[r2SCAN meta-GGA] am-In₂O₃, O atom (bonded to 3 In; 3.47 Å from the defect) at interstitial H (charge -1; as H on metal; nearest metals In at 1.7 Å, In at 2.2 Å, In at 2.6 Å, In at 2.8 Å and In at 2.9 Å) (remark: such values missed their lab check; a learned potential made the glass; usually not the lowest form at this charge): C_Q (e²qQ/h) of ¹⁷O = 4.94 MHz, quadrupolar asymmetry = 0.34
[r2SCAN meta-GGA] amorphous In-Zn mixed oxide with a molar In-to-Zn ratio of 2:1, O atom (bonded to 4 In at 2.13 to 2.42 Å), pristine, quenched model 8 (remark: such values missed their lab check; a learned potential made the glass): C_Q (e²qQ/h) of ¹⁷O = 1.89 MHz, quadrupolar asymmetry = 0.39
[r2SCAN meta-GGA] hexagonal BN, Be–vacancy complex (Be(B)–V(N)), at the measured lattice, charge -2, atom: Be with 2 N at 1.60 Å and 2 B at 2.10 Å, part of the defect: ground-state partial charge on beryllium from Bader analysis = 1.62 e
[HSE06 ΔSCF on r2SCAN+rVV10 geometries] OH-terminated β-Ga₂O₃(010) with 5.8 terminal and 5.8 bridging hydroxyls per nm², surface Ga atom (bonded to 5 O, and to N of the adsorbate; 1.7 Å below the adsorbate-free surface's top heavy atom) beside the adsorbed product of the step O-H* + Ti(NMe2)4 → O-Ti(NMe2)3* + HNMe2, 0.73 nm⁻² coverage (remark: its lab check passed, but had no case like this; the product may have lower forms): Ga 2p3/2 chemical shift referenced to the substrate's own Ga 2p3/2 line = -0.38 eV
[harmonic transition-state theory on optB88-vdW//rev-vdW-DF2] the reaction Rh(acac)(cod)* → Rh(cod)* + acac* on Rh(111) precovered with 23.5 B per nm², 1.57 nm² cell, acac: acetylacetonate, cod: 1,5-cyclooctadiene (remark: the same calculation in rev-vdW-DF2 missed its lab check on clean surfaces' barriers; the layer has a lower arrangement that the search missed; the barrier may be far too high, as the path may not begin at the reactant's lowest pose; the saddle has no imaginary mode on a rigid slab; the surface itself rearranges; the search may have missed a lower arrangement of the layer; DFT didn't follow the whole path; the saddle is mainly another motion than the bond's breaking; may be too fast, as any rise to the separated fragments isn't counted): log10 of the probability of reaction per surface impingement from the gas at 300 °C = 0.0
[RPBE on r2SCAN geometries] cubic MgO (Fm3̄m), primary knock-on magnesium atom, primary knock-on atom with 6 bonds to O, initial kinetic energy 74 eV, directed along [-1 -0.88 -0.23], 42° from head-on with a bonded neighbor, aimed 0.6 Å wide of the Mg atom 2.9 Å ahead, one 184-atom simulation at 0 K (remark: not checked against measurements; may depend on the cell's size, as an interstitial ended nearer an image of its vacancy): total formation energy of the relaxed residual defects = 10.30 eV
[HISS] B on Si's site near the interface of pseudomorphic Si0.75Ge0.25 on Si(001), 7.5 Å into the Si from interface 1 (remark: one site in one model; shallow levels aren't counted): stable charge state across the Si₀.₇₅Ge₀.₂₅ band gap = -1 e
[TASK on r2SCAN geometries] silicon-doped Zn₂SnO₄ (P₄₁₂₂) (Si on 3.12% of Zn sites, 7.7 × 10²⁰ Si atoms per cm³), periodic supercell, dopant charge state q = 0, site next to 4 O, undoped r2SCAN cell parameters, site point group 2, SOC not included (remark: not checked against measurements; another form is close in energy, and other methods may prefer it): rigid-band E_F − E_CBM of the pure host at equal electron concentration = 1.286 eV, density of states at E_F with the host bands unperturbed and E_F shifted to give the same electron concentration = 2.3e+21 per eV per cm³
[DFT-LDA] Y,H-codoped t-ZrO₂ (P42/nmc) with 6.25% Y on the cation sublattice and 3.12% H on the anion sublattice, cell and ions relaxed to zero stress, single Zr₃₀Y₂O₆₂H₂ SQS cell (remark: the same calculation in r2SCAN+rVV10 missed its lab check): average clamped static dielectric constant = 36.9, lowest principal low-frequency permittivity at constant strain, electronic plus ionic = 21.7, second-largest principal static permittivity at constant strain = 43.1, highest principal component of the static clamped-strain permittivity = 45.8
[rev-vdW-DF2] reaction ZrI* + H* → Zr* + HI* on Al-terminated D023-ZrAl3(110) (remark: this method missed its lab check; no saddle was found on the path): E_a along the proposed path (from separately adsorbed reactants) = 2.55 eV
[HSE06-D3(BJ)//r2SCAN+rVV10] (2×1) Si₀.₅Ge₀.₅(100) with one hydrogen atom chemisorbed on each atom of the surface dimers, etch step (*Ge)2(*GeH)SiH + HCl(g) → (*Ge)(*GeH)SiHCl + *GeH (HCl breaking the Si-Ge back bond), 1.22 nm² slab cell, reaction at the Si with starting bonds of 1.49 Å to H and 2.38, 2.39 and 2.45 Å to Ge, of which the 2.38 Å one is cleaved (remark: not checked against measurements; one random arrangement of the alloy): binding energy of the reactant to the surface (negative if bound) = -0.25 eV, product energy minus the sum of the isolated reactant energies = -0.02 eV, reaction energy from separated reactants to product at the most favorable site found = -0.17 eV
[harmonic transition-state theory on RPBE//rev-vdW-DF2] HCOOH(a) → CHOH(a) + O(a) on the Mo(321) surface with a preadsorbed chlorine density of 7.2 atoms/nm², in-plane cell area 1.11 nm² (remark: the layer rearranges into a higher form than its reference, and a lower one may exist): log₁₀(k_−1/s⁻¹), reverse step, per site with θ = 1 for each reacting adsorbate, T = 300 °C = -0.1